DFT results

When one impact of a neutral 25 eV Ar atom on (0001) face of α-quartz SiO₂ bearing 9.7 geminal Si–OH per nm², after 2.8 HF per nm² were added (incident along the normal, on a line that passes 1.49 Å from H 2.4 Å above the top and 1.65 Å from O 1.6 Å above the top, slab at 0 K, depths below the host's highest atom, negative above it) is calculated with r2SCAN molecular dynamics (remark: the total energy wasn't well conserved; one trajectory, not a mean), the ΔPE at 345.2 fs is 7.75 eV and the ΔPE at 385.7 fs is 8.46 eV.
We ran r2SCAN molecular dynamics on one impact of a neutral 50 eV Ar atom on Br/Si(100)-(2×1) (two Br per dimer, one on each atom) (θ = 55°, impact parameters 1.80 Å to Br at 2.1 Å above the top and 1.84 Å to Br at 2.1 Å above the top, T = 0 K, depth z positive into the slab from the highest host atom, z < 0 above it) (remark: one trajectory, not a mean) and found that its ΔPE at 26 fs is 3.14 eV, its ΔPE at 30.4 fs is 6.95 eV, its ΔPE at 77.1 fs is 4.72 eV, its ΔPE at 104.2 fs is 22.37 eV, its ΔPE at 133.9 fs is 16.30 eV and its ΔPE at 224.8 fs is 25.49 eV.